DFT results

Q: What does AM05 give for monoclinic magnesium zinc cadmium oxide MgZnCd₅O₇ (No. 8) (remark: doubtful: it includes the strain energy of another functional's geometry)?
A: The energy relative to the composition-weighted average of MgZn₆O₇ and MgCd₆O₇ in their Imm2 forms is 4.948 meV atom⁻¹.